HSE06 ΔSCF on r2SCAN+rVV10 geometries gives a surface Hf atom (bonded to 6 O, and to F of the adsorbate; 3.3 Å below the adsorbate-free surface's top heavy atom) beside intact adsorbed CH2F2 on amorphous HfO2 surface with OH at an areal density of 6.7 nm⁻² (coverage 0.84 per nm²) (remark: its lab check passed, but had no case like this; one small patch, and a learned potential made the glass; less sure for a transition metal in a compound) a Hf 4f7/2 binding energy shift relative to the substrate peak of 0.37 eV.